First-principles data

compound & system & functional & remark & point-defect segregation energy from bulk NiSi$_{2}$ (negative if exothermic) [eV] \\
\hline
diffusion of the interstitial H along the Σ3 (111)[1-10] symmetric tilt grain boundary in fluorite NiSi2 & - & RPBE & not checked against measurements & -1.38 \\
diffusion of the Si self-interstitial along the coincidence interface of Si-terminated NiSi2(111) with Ta-terminated WC-type TaN(0001) & matched at 7:12 surface cells, rotated by 10.9°, TaN strained by -1% and -1% & r2SCAN & this method missed its lab check; an idealized interface; the defect's lowest form includes an antisite, and might come apart & -3.41 \\